Computed values

crystal & symmetry & system & method & remark & result & experiment \\
\hline
Ti$_2$V$_3$Mo & R-3m & - & r2SCAN & - & density 6.258 g/cm³; mean distance to the nearest neighbour 2.624 Å; lattice constant a 5.146 Å; lattice constant c 11.96 Å; mean distance from the Mo site to its 6 nearest neighbours 2.486 Å & - \\
Ti3S2Se4 & P3m1 & - & r2SCAN+D3(BJ) & - & density 4.626 g/cm³; mean distance to the nearest neighbour 2.487 Å; lattice constant a 3.490 Å; lattice constant c 17.82 Å; mean distance from the Ti site to its 6 nearest neighbours 2.503 Å & - \\
Nb4RuCo4Ni & P4/mmm & - & PBEsol & - & density 9.421 g/cm³; mean distance to the nearest neighbour 2.584 Å; lattice constant a 3.067 Å; lattice constant c 14.38 Å; mean distance from the Nb site to its 14 nearest neighbours 2.803 Å & - \\
Zr3S2Se2Te2 & P-3m1 & P-3m1 order with 0% unlike pairs & r2SCAN+D3(BJ) & - & density 5.264 g/cm³; mean distance to the nearest neighbour 2.680 Å & - \\
CrIrZn$_4$ & C2/m & - & PBEsol & not the ground state & density 10.42 g/cm³; mean distance to the nearest neighbour 2.482 Å; lattice constant a 8.945 Å; lattice constant b 4.196 Å; lattice constant c 5.335 Å; β of the conventional cell 126.4 ° & - \\
CoPt7 & Fm-3m & -1% biaxial strain in the (001) plane & PBEsol & - & density 20.44 g/cm³; mean distance to the nearest neighbour 2.715 Å; shortest distance from Pt to its first shell of neighbours 2.715 Å; longest distance from Pt to its first shell of neighbours 2.745 Å; strain normal to the (001) plane 1.202 % & - \\
ordered CaMg$_{0.5}$Cd$_{1.5}$Ag$_2$ & P-4m2 & - & r2SCAN & - & density 6.243 g/cm³; mean distance to the nearest neighbour 2.860 Å; lattice constant a 4.278 Å; lattice constant c 12.69 Å; mean distance from the Cd site to its first shell of neighbours 2.790 Å & - \\
InTlF$_6$ & P3 & - & HSE06 & - & density 5.394 g/cm³; mean distance to the nearest neighbour 2.102 Å; lattice constant a 5.584 Å; lattice constant c 14.82 Å & - \\
Rh$_7$Pt & Fmm2 & - & PBEsol & - & density 13.83 g/cm³; mean distance to the nearest neighbour 2.675 Å; lattice constant a 5.386 Å; lattice constant b 8.747 Å; lattice constant c 9.331 Å; mean distance from the Rh site to its 12 nearest neighbours 2.688 Å & - \\
HfFeIr2Co2Ga2 & P-4m2 & - & PBEsol & - & density 13.63 g/cm³; mean distance to the nearest neighbour 2.551 Å; lattice constant a 4.010 Å; lattice constant c 6.637 Å; mean distance from the Fe site to its 8 nearest neighbours 2.522 Å & - \\
Rb3RhO4 & I4/mmm & - & r2SCAN & - & density 4.479 g/cm³; mean distance to the nearest neighbour 2.252 Å; lattice constant a 6.547 Å; lattice constant c 7.323 Å; mean distance from the Rb site to its first shell of neighbours 2.945 Å & - \\
ordered Sn$_{0.25}$Ge$_{0.5}$Si$_{0.25}$C & Ama2 & - & HSE06 & - & density 5.703 g/cm³; mean distance to the nearest neighbour 1.940 Å; lattice constant a 6.532 Å; lattice constant b 6.542 Å; lattice constant c 9.269 Å & - \\
layered lithium titanium disulfide & P-3m1 & - & PBEsol & - & density 3.239 g/cm³; mean distance to the nearest neighbour 2.464 Å; lattice constant a 3.383 Å; lattice constant c 6.154 Å; mean distance from the Ti site to its 6 nearest neighbours 2.442 Å & a = 3.455, c = 6.195 Å \\
Nb$_2$Fe$_2$In & P4/mbm & - & r2SCAN & - & density 8.975 g/cm³; mean distance to the nearest neighbour 2.605 Å; lattice constant a 7.112 Å; lattice constant c 3.017 Å; mean distance from the Fe site to its 11 nearest neighbours 2.702 Å & - \\
InN & R3m & - & r2SCAN & - & density 6.832 g/cm³; mean distance to the nearest neighbour 2.166 Å; lattice constant a 3.543 Å; lattice constant c 43.20 Å; mean distance from the In site to its 4 nearest neighbours 2.166 Å & InN (hexagonal, P63mc): density 6.89 g/cm³ \\
BaSrNiSbO$_6$ & F-43m & +2% biaxial strain in the (001) plane & r2SCAN & - & density 6.509 g/cm³; mean distance to the nearest neighbour 2.145 Å; shortest distance from Sr to its first shell of neighbours 2.813 Å; longest distance from Sr to its first shell of neighbours 2.860 Å; strain normal to the (001) plane -1.376 % & - \\
ZrSiC$_2$ & P3m1 & - & r2SCAN & - & density 4.446 g/cm³; mean distance to the nearest neighbour 1.966 Å; lattice constant a 3.356 Å; lattice constant c 27.44 Å; mean distance from the Zr site to its 4 nearest neighbours 2.144 Å & - \\
Mg7Se5Te2 & R3m & - & r2SCAN & - & density 3.450 g/cm³; mean distance to the nearest neighbour 2.598 Å; lattice constant a 4.301 Å; lattice constant c 73.93 Å; mean distance from the Mg site to its 4 nearest neighbours 2.639 Å & - \\
SnMgSe$_2$ & Pmmn & - & r2SCAN+rVV10 & - & density 4.430 g/cm³; mean distance to the nearest neighbour 2.622 Å; lattice constant a 4.324 Å; lattice constant b 4.373 Å; lattice constant c 11.93 Å; mean distance from the Sn site to its 5 nearest neighbours 2.997 Å & - \\
Zr2HfSn2Se10 & P3m1 & - & r2SCAN+rVV10 & - & density 5.931 g/cm³; mean distance to the nearest neighbour 2.696 Å; lattice constant a 3.797 Å; lattice constant c 31.12 Å; mean distance from the Hf site to its 6 nearest neighbours 2.677 Å & - \\
Fe$_3$Al$_3$Si & R-3m & - & r2SCAN & - & density 5.285 g/cm³; mean distance to the nearest neighbour 2.402 Å; lattice constant a 7.820 Å; lattice constant c 4.923 Å; mean distance from the Fe site to its 8 nearest neighbours 2.417 Å & - \\
NbErPb2O6 & Fm-3m & - & PBEsol & - & density 8.947 g/cm³; mean distance to the nearest neighbour 2.186 Å; lattice constant a 8.301 Å; mean distance from the Pb site to its 12 nearest neighbours 2.937 Å & - \\
Be$_3$Hg$_5$S$_7$Se & P3m1 & - & r2SCAN & - & density 6.357 g/cm³; mean distance to the nearest neighbour 2.315 Å; lattice constant a 3.873 Å; lattice constant c 26.81 Å; mean distance from the Be site to its 4 nearest neighbours 2.258 Å & - \\
ZrSeTe & Immm & at 4.5 GPa & rVV10 & - & density 6.222 g/cm³; mean distance to the nearest neighbour 2.726 Å; mean distance from the Zr site to its 4 nearest neighbours 2.777 Å & - \\
Sc$_3$Ir$_2$Hg$_3$ & P-62m & - & r2SCAN & - & density 12.02 g/cm³; mean distance to the nearest neighbour 2.828 Å; lattice constant a 7.506 Å; lattice constant c 3.175 Å; mean distance from the Hg site to its 12 nearest neighbours 3.091 Å & - \\
La3TaS7 & Cmcm & - & r2SCAN & - & density 5.097 g/cm³; mean distance to the nearest neighbour 2.602 Å; lattice constant a 13.47 Å; lattice constant b 8.657 Å; lattice constant c 9.184 Å; mean distance from the S site to its first shell of neighbours 2.667 Å & - \\
Hf$_6$SiGe$_5$ & C2 & - & r2SCAN & - & density 11.37 g/cm³; mean distance to the nearest neighbour 2.627 Å; lattice constant a 8.503 Å; lattice constant b 9.974 Å; lattice constant c 5.345 Å; β of the conventional cell 109.5 ° & - \\
Zr$_2$FeIr & P4/mmm & - & PBEsol & - & density 10.76 g/cm³; mean distance to the nearest neighbour 2.784 Å; lattice constant a 4.523 Å; lattice constant c 3.248 Å; mean distance from the Zr site to its 8 nearest neighbours 2.784 Å & - \\
Nb2Ge & I4/mcm & - & r2SCAN & - & density 8.400 g/cm³; mean distance to the nearest neighbour 2.677 Å; lattice constant a 6.191 Å; lattice constant c 5.331 Å; mean distance from the Nb site to its 15 nearest neighbours 3.078 Å & - \\
FeIn$_2$ & Fddd & - & PBEsol & not the ground state & density 8.713 g/cm³; mean distance to the nearest neighbour 2.732 Å; lattice constant a 5.304 Å; lattice constant b 8.877 Å; lattice constant c 9.245 Å; mean distance from the Fe site to its 10 nearest neighbours 2.899 Å & - \\
ordered ScAgTe$_{1.75}$Se$_{0.25}$ & R3m & - & PBEsol & - & density 6.475 g/cm³; mean distance to the nearest neighbour 2.832 Å; lattice constant a 8.125 Å; lattice constant c 21.31 Å; mean distance from the Ag site to its 6 nearest neighbours 3.011 Å & - \\
Ca$_2$HfSnPN$_3$ & Pm & - & r2SCAN & - & density 5.940 g/cm³; mean distance to the nearest neighbour 2.275 Å; lattice constant a 6.316 Å; lattice constant b 3.364 Å; lattice constant c 6.335 Å; β of the conventional cell 110.7 ° & - \\